Simulation summary

unsupported (001) nanosheet comprising 6 cationic layers of t-ZrO<sub>2</sub> (P42/nmc), reference cell for hkl: 3.6 × 3.6 × 5.2 Å, adsorbate loading per face: 1 HF per 26 Å² | HSE06 on r2SCAN+rVV10 geometries (remark: not checked against measurements; the film left that phase as it relaxed, and what it became depends on the search; the bare film is only metastable) | energy change from the bare film (per HF taken up, negative if favorable): -2.153 eV